Relaxed structures from a DFT study of Hf on Si's site at the perfect screw dislocation in Si (Fd-3m)

They can include metastable forms and reference structures, such as a clean host or a free molecule. Learned potentials proposed many of the starting structures, and made any amorphous part.

The defect in the dipole's cell (HfSi575, charge +2), relaxed in r2SCAN:
576
Lattice="20.3435 -18.8596 1.9249 19.8426 18.8596 -1.9245 0 0 15.3992" pbc="T T T"
Si 28.895 9.804 -0.958
Si 13.279 8.978 -0.704
Si 26.663 9.055 -0.741
Si 13.274 6.62 -0.633
Si 15.502 9.772 -0.557
Si 24.413 13.005 -0.58
Si 17.762 5.875 -0.471
Si 24.444 5.917 -0.546
Si 19.98 6.679 -0.46
Si 19.974 9.038 -0.501
Si 22.196 9.839 -0.544
Si 15.504 12.13 -0.521
Si 22.191 12.2 -0.487
Si 17.722 12.932 -0.445
Si 17.787 3.519 -0.329
Si 17.705 15.289 -0.305
Si 19.914 16.103 -0.287
Si 15.727 0.363 -0.034
Si 39.048 0.385 0.014
Si 19.844 18.456 -0.034
Si 5.595 0.443 0.082
Si 32.435 0.278 0.26
Si 24.664 -3.5 0.382
Si 13.499 -2.813 0.36
Si 5.487 2.79 0.362
Si 34.542 3.494 0.419
Si 26.892 -2.708 0.521
Si 28.897 0.286 0.547
Si 11.315 -3.704 0.644
Si 32.339 2.655 0.593
Si 7.717 3.519 0.608
Si 11.306 -6.025 0.72
Si 7.712 5.896 0.699
Si 29.163 -6.621 0.812
Si 30.022 6.636 0.843
Si 30.022 9.005 0.915
Si 9.055 -6.694 1.043
Si 9.925 6.667 1.041
Si 9.927 9.035 0.953
Si 31.357 -5.785 1.137
Si 31.325 -3.369 1.143
Si 27.784 5.905 1.12
Si 27.781 3.553 1.19
Si 12.155 9.798 1.167
Si 25.549 9.841 1.225
Si 12.198 2.679 1.344
Si 14.406 5.846 1.332
Si 25.546 12.208 1.294
Si 6.763 -2.665 1.378
Si 16.629 6.642 1.431
Si 23.326 6.699 1.39
Si 16.625 9 1.381
Si 23.32 9.059 1.362
Si 18.846 9.802 1.425
Si 14.383 12.907 1.397
Si 4.546 -3.489 1.501
Si 25.566 2.76 1.511
Si 14.418 3.486 1.485
Si 21.104 5.901 1.469
Si 18.84 12.16 1.473
Si 21.057 12.965 1.461
Si 33.59 -2.809 1.551
Si 10.279 -0.551 1.604
Si 18.913 2.735 1.626
Si 21.125 3.542 1.601
Si 21.032 15.32 1.61
Si 25.506 0.411 1.842
Si 16.775 -0.431 1.946
Si 23.338 -0.39 1.907
Si 2.192 0.416 1.91
Si 12.398 0.354 1.88
Si 18.982 0.382 1.891
Si 33.651 -0.49 2.018
Si 6.674 -0.339 2.03
Si 35.81 0.375 1.986
Si 19.16 -16.122 2.196
Si 21.371 -15.306 2.21
Si 21.285 -3.539 2.199
Si 16.828 -2.787 2.183
Si 23.496 -2.73 2.244
Si 21.352 -12.948 2.339
Si 19.094 -6.696 2.338
Si 21.312 -5.894 2.346
Si 14.616 -3.591 2.289
Si 35.676 2.718 2.295
Si 4.362 3.576 2.288
Si 16.894 -12.213 2.386
Si 23.57 -12.143 2.411
Si 16.883 -9.855 2.431
Si 23.573 -9.783 2.44
Si 19.104 -9.054 2.386
Si 14.629 -5.95 2.423
Si 14.672 -13.01 2.483
Si 25.802 -6.618 2.505
Si 10.151 -2.775 2.512
Si 12.413 -9.104 2.626
Si 25.792 -8.974 2.574
Si 12.414 -6.752 2.631
Si 28.062 -3.482 2.568
Si 31.161 3.489 2.596
Si 28.039 -5.849 2.692
Si 8.81 2.871 2.654
Si 31.157 5.85 2.711
Si 8.707 0.565 2.932
Si 28.897 9.813 2.893
Si 7.935 -5.872 3.033
Si 28.773 0.546 2.967
Si 11.056 5.856 3.032
Si 32.497 -6.699 3.063
Si 28.913 2.859 3.088
Si 26.675 6.675 3.106
Si 13.275 9.005 3.138
Si 26.67 9.042 3.114
Si 7.944 -3.501 3.155
Si 30.28 -2.75 3.179
Si 11.057 3.488 3.179
Si 13.279 6.641 3.215
Si 24.444 5.919 3.307
Si 19.97 9.032 3.347
Si 15.504 9.774 3.294
Si 22.193 9.833 3.302
Si 15.502 12.129 3.329
Si 24.41 12.994 3.258
Si 24.456 3.563 3.434
Si 17.754 5.868 3.377
Si 19.975 6.673 3.385
Si 22.188 12.193 3.359
Si 17.72 12.934 3.408
Si 34.721 -3.602 3.463
Si 3.396 -2.72 3.483
Si 15.558 2.701 3.466
Si 22.242 2.763 3.544
Si 17.775 3.51 3.517
Si 36.933 -2.788 3.564
Si 17.701 15.291 3.551
Si 19.91 16.104 3.571
Si 3.238 -0.379 3.828
Si 20.09 -0.405 3.844
Si 26.725 -0.357 3.75
Si 15.598 0.356 3.824
Si 22.275 0.412 3.814
Si 13.374 -0.459 3.926
Si 36.934 -0.437 3.852
Si 5.403 0.436 3.9
Si 32.524 0.36 3.949
Si 39.121 0.385 3.872
Si 19.855 18.453 3.864
Si 22.496 -16.093 4.11
Si 17.95 -3.569 4.121
Si 20.16 -2.757 4.096
Si 18.046 -15.337 4.157
Si 24.639 -3.491 4.231
Si 13.486 -2.805 4.208
Si 30.408 -0.567 4.186
Si 5.471 2.795 4.215
Si 18.019 -12.981 4.291
Si 24.69 -12.928 4.338
Si 20.237 -12.176 4.276
Si 20.228 -9.818 4.313
Si 15.756 -6.726 4.336
Si 22.442 -6.656 4.295
Si 17.974 -5.926 4.258
Si 34.535 3.492 4.277
Si 15.761 -9.084 4.372
Si 22.449 -9.016 4.352
Si 24.663 -5.852 4.389
Si 26.858 -2.681 4.351
Si 32.316 2.687 4.424
Si 13.545 -12.24 4.451
Si 26.911 -12.144 4.506
Si 13.541 -9.888 4.509
Si 26.914 -9.789 4.514
Si 11.255 -3.531 4.458
Si 7.656 3.686 4.496
Si 11.265 -5.908 4.555
Si 7.669 6.005 4.567
Si 29.153 -6.683 4.677
Si 30.021 6.654 4.694
Si 29.142 -9.04 4.757
Si 9.93 9.024 4.811
Si 30.022 9.015 4.766
Si 9.05 -6.679 4.897
Si 9.92 6.667 4.89
Si 31.405 -6.017 5
Si 27.796 5.902 5.013
Si 31.419 -3.699 5.052
Si 27.793 3.541 5.097
Si 12.163 9.762 5.051
Si 25.539 9.853 5.064
Si 25.535 12.211 5.141
Si 6.772 -2.698 5.2
Si 12.209 2.651 5.223
Si 14.402 5.841 5.183
Si 23.318 6.702 5.238
Si 16.625 8.997 5.232
Si 23.316 9.061 5.21
Si 4.551 -3.506 5.34
Si 14.426 3.475 5.341
Si 21.098 5.904 5.317
Si 16.628 6.637 5.283
Si 18.848 9.801 5.275
Si 18.843 12.16 5.323
Si 14.386 12.901 5.253
Si 21.064 12.966 5.311
Si 33.602 -2.82 5.393
Si 25.571 2.785 5.365
Si 21.115 3.548 5.448
Si 8.684 0.534 5.455
Si 18.903 2.736 5.472
Si 21.041 15.325 5.459
Si 6.566 -0.373 5.736
Si 23.421 -0.376 5.748
Si 18.959 0.383 5.721
Si 25.629 0.438 5.659
Si 33.673 -0.467 5.773
Si 16.771 -0.433 5.751
Si 2.209 0.413 5.823
Si 35.837 0.357 5.81
Si 12.295 0.324 5.875
Si 19.176 -16.123 6.046
Si 16.822 -2.785 6.024
Si 21.384 -15.312 6.059
Si 14.612 -3.593 6.134
Si 21.285 -3.531 6.054
Si 23.497 -2.719 6.1
Si 35.684 2.699 6.134
Si 4.359 3.574 6.147
Si 21.36 -12.955 6.19
Si 16.891 -12.21 6.238
Si 19.103 -9.051 6.239
Si 19.094 -6.693 6.193
Si 21.312 -5.888 6.199
Si 14.671 -13.012 6.34
Si 23.577 -12.154 6.262
Si 16.883 -9.853 6.284
Si 23.569 -9.797 6.29
Si 25.788 -6.654 6.35
Si 14.631 -5.95 6.265
Si 25.794 -9.015 6.419
Si 12.408 -6.732 6.435
Si 28.007 -3.513 6.386
Si 8.817 2.757 6.364
Si 31.128 3.48 6.447
Si 12.41 -9.09 6.451
Si 28.012 -5.876 6.535
Si 10.162 -2.886 6.504
Si 31.141 5.848 6.559
Si 30.363 -0.596 6.672
Si 28.893 9.812 6.745
Si 10.261 -0.578 6.78
Si 7.92 -5.871 6.889
Si 30.256 -2.906 6.897
Si 11.039 5.849 6.881
Si 26.649 6.732 6.941
Si 32.513 -6.752 6.975
Si 7.915 -3.503 7.033
Si 28.9 2.779 7.018
Si 11.025 3.48 7.004
Si 13.279 8.974 7.007
Si 26.656 9.077 6.956
Si 13.274 6.617 7.072
Si 15.502 9.769 7.146
Si 24.416 12.999 7.115
Si 17.763 5.875 7.23
Si 24.436 5.93 7.154
Si 19.982 6.678 7.239
Si 19.975 9.036 7.199
Si 22.198 9.837 7.155
Si 15.502 12.127 7.185
Si 22.192 12.198 7.212
Si 34.718 -3.606 7.311
Si 3.414 -2.723 7.327
Si 15.577 2.709 7.326
Si 24.445 3.575 7.283
Si 17.72 12.931 7.26
Si 36.924 -2.791 7.422
Si 22.233 2.768 7.389
Si 17.789 3.519 7.374
Si 17.698 15.288 7.402
Si 19.909 16.102 7.418
Si 32.379 0.305 7.627
Si 22.264 0.414 7.627
Si 13.566 -0.451 7.746
Si 3.373 -0.379 7.699
Si 20.065 -0.402 7.678
Si 26.622 -0.384 7.67
Si 36.875 -0.443 7.721
Si 15.73 0.365 7.669
Si 39.062 0.381 7.733
Si 19.834 18.453 7.689
Si 5.596 0.44 7.789
Si 20.151 -2.754 7.945
Si 28.728 0.559 7.866
Si 22.492 -16.092 7.975
Si 18.048 -15.341 8.002
Si 17.941 -3.563 7.97
Si 18.02 -12.985 8.137
Si 20.236 -12.18 8.122
Si 22.438 -6.663 8.144
Si 17.966 -5.922 8.109
Si 24.635 -3.506 8.078
Si 13.501 -2.811 8.061
Si 5.486 2.787 8.065
Si 34.522 3.465 8.108
Si 24.691 -12.929 8.2
Si 20.226 -9.823 8.162
Si 15.755 -9.083 8.223
Si 22.446 -9.021 8.2
Si 15.747 -6.724 8.188
Si 24.658 -5.864 8.235
Si 26.852 -2.704 8.211
Si 32.304 2.638 8.23
Si 13.53 -12.231 8.298
Si 11.317 -3.702 8.345
Si 7.716 3.514 8.312
Si 26.905 -12.129 8.405
Si 13.527 -9.866 8.356
Si 26.908 -9.78 8.392
Si 11.307 -6.022 8.421
Si 7.71 5.89 8.404
Si 29.143 -6.68 8.524
Si 30.02 6.662 8.547
Si 29.142 -9.039 8.611
Si 30.026 9.023 8.621
Si 9.056 -6.688 8.743
Si 9.924 6.66 8.748
Si 9.925 9.024 8.666
Si 27.763 6.005 8.846
Si 31.372 -5.949 8.853
Si 31.37 -3.6 8.9
Si 27.75 3.687 8.904
Si 12.156 9.779 8.894
Si 25.547 9.849 8.93
Si 12.2 2.68 9.046
Si 14.406 5.848 9.039
Si 25.546 12.213 8.996
Si 6.764 -2.668 9.078
Si 16.63 6.642 9.133
Si 23.324 6.704 9.094
Si 16.626 9 9.084
Si 23.32 9.063 9.065
Si 18.847 9.801 9.125
Si 14.376 12.91 9.1
Si 4.548 -3.494 9.199
Si 33.58 -2.836 9.237
Si 25.567 2.795 9.204
Si 14.419 3.488 9.188
Si 21.105 5.903 9.172
Si 18.841 12.159 9.175
Si 21.059 12.963 9.161
Si 10.281 -0.55 9.303
Si 18.916 2.736 9.331
Si 21.129 3.545 9.309
Si 21.031 15.318 9.31
Si 25.483 0.439 9.518
Si 33.47 -0.497 9.556
Si 23.324 -0.379 9.599
Si 35.687 0.341 9.648
Si 2.185 0.413 9.624
Si 12.399 0.355 9.581
Si 18.986 0.384 9.606
Si 16.779 -0.429 9.653
Si 6.677 -0.341 9.732
Si 19.159 -16.126 9.901
Si 21.369 -15.309 9.914
Si 21.281 -3.537 9.9
Si 16.831 -2.784 9.886
Si 23.489 -2.72 9.944
Si 21.35 -12.952 10.042
Si 19.092 -6.699 10.04
Si 21.31 -5.893 10.048
Si 14.618 -3.588 9.991
Si 35.647 2.687 9.985
Si 4.361 3.576 9.991
Si 16.885 -12.224 10.083
Si 23.567 -12.149 10.113
Si 16.879 -9.863 10.131
Si 23.565 -9.791 10.141
Si 19.1 -9.058 10.087
Si 14.632 -5.945 10.124
Si 14.662 -13.03 10.174
Si 25.785 -6.635 10.203
Si 28.015 -3.517 10.244
Si 10.153 -2.774 10.213
Si 12.417 -9.094 10.327
Si 25.782 -8.986 10.276
Si 12.417 -6.744 10.333
Si 28.775 0.57 10.316
Si 31.153 3.469 10.262
Si 28.016 -5.875 10.388
Si 8.811 2.87 10.356
Si 31.161 5.836 10.397
Si 8.709 0.564 10.634
Si 28.898 9.821 10.6
Si 7.936 -5.871 10.735
Si 28.908 2.852 10.731
Si 11.057 5.855 10.738
Si 32.497 -6.726 10.816
Si 30.249 -2.878 10.803
Si 26.665 6.715 10.832
Si 26.665 9.072 10.832
Si 7.946 -3.501 10.856
Si 11.057 3.487 10.882
Si 13.28 6.642 10.925
Si 13.274 9.006 10.86
Si 24.444 5.928 11.014
Si 19.971 9.032 11.048
Si 15.504 9.779 10.995
Si 22.193 9.833 11.005
Si 15.499 12.135 11.032
Si 24.411 12.994 10.961
Si 24.469 3.572 11.14
Si 17.755 5.868 11.079
Si 19.976 6.673 11.088
Si 22.189 12.193 11.061
Si 17.718 12.937 11.107
Si 34.703 -3.594 11.17
Si 3.397 -2.723 11.182
Si 15.56 2.7 11.168
Si 17.777 3.51 11.219
Si 17.695 15.295 11.249
Si 36.913 -2.787 11.268
Si 22.256 2.766 11.252
Si 19.905 16.105 11.267
Si 26.789 -0.326 11.356
Si 3.243 -0.381 11.53
Si 36.824 -0.437 11.547
Si 15.6 0.357 11.528
Si 22.308 0.416 11.531
Si 19.832 18.457 11.546
Si 30.23 -0.683 11.56
Si 13.375 -0.458 11.628
Si 20.113 -0.4 11.556
Si 32.399 0.273 11.593
Si 5.406 0.437 11.602
Si 39.046 0.379 11.571
Si 22.494 -16.094 11.815
Si 17.956 -3.567 11.824
Si 20.167 -2.754 11.801
Si 18.024 -15.353 11.856
Si 24.658 -3.469 11.92
Si 13.487 -2.803 11.909
Si 5.474 2.797 11.915
Si 18.009 -12.993 11.988
Si 24.69 -12.927 12.04
Si 20.229 -12.181 11.976
Si 20.226 -9.82 12.014
Si 15.758 -6.727 12.036
Si 22.449 -6.649 11.996
Si 17.975 -5.924 11.96
Si 26.877 -2.639 12.039
Si 34.508 3.455 11.976
Si 13.543 -12.247 12.141
Si 15.76 -9.086 12.071
Si 22.449 -9.011 12.053
Si 24.671 -5.833 12.088
Si 32.275 2.623 12.099
Si 26.911 -12.14 12.209
Si 13.542 -9.892 12.207
Si 26.914 -9.784 12.217
Si 11.256 -3.528 12.159
Si 7.657 3.69 12.196
Si 11.267 -5.903 12.256
Si 7.671 6.011 12.267
Si 29.146 -6.667 12.384
Si 30.03 6.64 12.383
Si 29.139 -9.027 12.463
Si 9.93 9.039 12.513
Si 30.027 9.007 12.466
Si 9.052 -6.673 12.602
Si 9.921 6.679 12.591
Si 31.379 -5.957 12.722
Si 27.81 5.883 12.704
Si 31.346 -3.623 12.806
Si 27.834 3.51 12.777
Si 12.154 9.801 12.759
Si 25.536 9.86 12.781
Si 6.773 -2.698 12.899
Si 12.209 2.65 12.923
Si 14.405 5.836 12.885
Si 23.318 6.702 12.944
Si 16.626 8.999 12.931
Si 23.316 9.061 12.915
Si 25.534 12.217 12.851
Si 4.553 -3.507 13.04
Si 14.427 3.472 13.041
Si 21.099 5.904 13.02
Si 16.628 6.639 12.983
Si 18.848 9.802 12.974
Si 18.844 12.162 13.02
Si 14.381 12.914 12.953
Si 21.064 12.968 13.009
Si 33.563 -2.83 13.1
Si 25.604 2.782 13.064
Si 8.687 0.534 13.154
Si 18.908 2.736 13.174
Si 21.121 3.547 13.151
Si 21.041 15.327 13.154
Si 25.756 0.439 13.349
Si 6.57 -0.373 13.435
Si 18.968 0.383 13.425
Si 33.51 -0.483 13.519
Si 16.778 -0.434 13.452
Si 23.51 -0.367 13.453
Si 2.195 0.415 13.512
Si 35.71 0.358 13.523
Si 12.293 0.324 13.575
Si 19.161 -16.127 13.744
Si 16.823 -2.786 13.725
Si 21.375 -15.313 13.759
Si 14.613 -3.594 13.834
Si 21.304 -3.524 13.755
Si 23.524 -2.712 13.802
Si 35.663 2.701 13.842
Si 4.36 3.581 13.844
Si 21.36 -12.952 13.889
Si 16.879 -12.227 13.935
Si 19.1 -9.054 13.939
Si 19.098 -6.693 13.893
Si 21.318 -5.884 13.9
Si 14.654 -13.038 14.03
Si 23.58 -12.142 13.961
Si 16.877 -9.863 13.983
Si 23.582 -9.779 13.989
Si 25.823 -6.602 14.047
Si 14.631 -5.95 13.964
Hf 30.558 0.379 13.972
Si 12.412 -9.093 14.149
Si 25.81 -8.977 14.118
Si 12.409 -6.734 14.134
Si 28.106 -3.377 14.064
Si 8.819 2.758 14.063
Si 28.048 -5.772 14.23
Si 10.161 -2.885 14.204
Si 31.15 3.451 14.172
Si 31.15 5.838 14.25
Si 30.279 -2.378 14.508
Si 10.261 -0.578 14.481
Si 7.919 -5.868 14.592
Si 11.04 5.851 14.577
Si 26.665 6.7 14.64
Si 32.493 -6.698 14.69
Si 7.914 -3.501 14.734
Si 28.95 2.634 14.669
Si 11.026 3.482 14.702
Si 34.711 -3.593 15.015
Si 3.415 -2.72 15.024
Si 15.577 2.706 15.024
Si 24.461 3.559 14.982
Si 36.919 -2.787 15.12
Si 22.245 2.763 15.088
Si 22.302 0.408 15.32
Si 13.563 -0.453 15.444
Si 3.372 -0.376 15.386
Si 20.09 -0.403 15.373
Si 26.72 -0.381 15.427
Si 36.854 -0.436 15.397
Si 20.159 -2.755 15.643
Si 22.493 -16.088 15.67
Si 18.035 -15.347 15.7
Si 17.946 -3.563 15.668
Si 18.013 -12.989 15.835
Si 20.232 -12.181 15.82
Si 22.448 -6.658 15.843
Si 17.967 -5.922 15.807
Si 24.697 -12.919 15.897
Si 20.228 -9.822 15.86
Si 15.754 -9.086 15.922
Si 22.449 -9.016 15.899
Si 15.747 -6.726 15.886
Si 24.67 -5.856 15.936
Si 13.538 -12.24 15.995
Si 26.91 -12.111 16.102
Si 13.526 -9.872 16.053
Si 26.921 -9.755 16.088
Si 29.153 -8.995 16.305
